Calculated properties

DFT-r2SCAN gives Th3Ga2P2 (R-3m, No. 166) a shear modulus of elasticity of 64 GPa and a Young modulus of 160 GPa. r²SCAN+U gives CuCd4O5 (C2/c, No. 15) a shear modulus of elasticity of 50 GPa and a Young modulus of 135 GPa. DFT-r2SCAN gives Ca2Mg7Al3P9 (P63, No. 173) a shear modulus of elasticity of 34 GPa and a Young modulus of 85 GPa. r²SCAN+U predicts that t-LiFeO2 (Pna21, No. 33) has a shear modulus of elasticity of 41 GPa and a Young modulus of 106 GPa. DFT-r2SCAN predicts that LiCu2BP2O8(OH)2 (C2/c, No. 15) has a shear modulus of elasticity of 48 GPa and a Young modulus of 116 GPa. DFT-r2SCAN gives NaFePd6 (Fm-3m) a shear modulus of elasticity of 54 GPa and a Young modulus of 145 GPa. DFT-r2SCAN predicts that Li4Be3O5 (Imm2, No. 44) has a shear modulus of elasticity of 83 GPa and a Young modulus of 207 GPa. DFT-r2SCAN gives NbCoPd4 (Amm2) a shear modulus of elasticity of 83 GPa and a Young modulus of 218 GPa. DFT-r2SCAN gives Ti2Mn3CoGa2 (Pn-3m) a shear modulus of elasticity of 64 GPa and a Young modulus of 153 GPa. DFT-r2SCAN gives ScF3 (P-31c, No. 163) a shear modulus of elasticity of 31 GPa and a Young modulus of 69 GPa. r²SCAN+U predicts that PbNi2TiO6 (R3, No. 146) has a shear modulus of elasticity of 74 GPa and a Young modulus of 196 GPa. r²SCAN+rVV10 gives K3Mn5Al3SbO18 (P1, No. 1) a shear modulus of elasticity of 35 GPa and a Young modulus of 89 GPa. DFT-r2SCAN predicts that MnAs (Fm-3m) has a shear modulus of elasticity of 42 GPa and a Young modulus of 108 GPa. r²SCAN+rVV10 gives CaY2Po4 (Cmcm, No. 63) a shear modulus of elasticity of 19 GPa and a Young modulus of 49 GPa. DFT-r2SCAN gives Fe2GaGe (P4/mmm, No. 123) a shear modulus of elasticity of 35 GPa and a Young modulus of 94 GPa. r²SCAN+U predicts that Li2Al2VO5 (R3m, No. 160) has a shear modulus of elasticity of 85 GPa and a Young modulus of 213 GPa. r²SCAN+rVV10 gives RbMo3Se3 (P63/m, No. 176) a shear modulus of elasticity of 23 GPa and a Young modulus of 57 GPa. r²SCAN+U predicts that Sr3Ca5Mn8O24 (Pmc21, No. 26) has a shear modulus of elasticity of 115 GPa and a Young modulus of 287 GPa. DFT-r2SCAN gives Mo3C2 (P-3m1, No. 164) a shear modulus of elasticity of 141 GPa and a Young modulus of 366 GPa. DFT-r2SCAN gives Mn2CoIrSi2 (Pmn21, No. 31) a shear modulus of elasticity of 86 GPa and a Young modulus of 221 GPa. DFT-r2SCAN gives Ba4TiIr2O12 (P63mc, No. 186) a shear modulus of elasticity of 59 GPa and a Young modulus of 151 GPa. DFT-r2SCAN predicts that Fe3Co3Pt2 (R-3m, No. 166) has a shear modulus of elasticity of 74 GPa and a Young modulus of 197 GPa. r²SCAN+U predicts that SrCa3Cr4O8 (P4/mmm, No. 123) has a shear modulus of elasticity of 82 GPa and a Young modulus of 203 GPa. DFT-PBEsol predicts that Mn2NbAl (Fm-3m, No. 225) has a shear modulus of elasticity of 109 GPa and a Young modulus of 279 GPa.